Calculated properties

1. Au5In2Sb2 (P-3m1): DFT-r2SCAN ΔEf -0.1 eV per atom
2. Sr3Mn2FeO9 (P-3m1): r²SCAN+U shear modulus 106 GPa, Young's modulus (Y) 263 GPa, Poisson's ratio σ 0.24, calculated density 5.54 g cm⁻³, K 172 GPa, universal anisotropy 0.00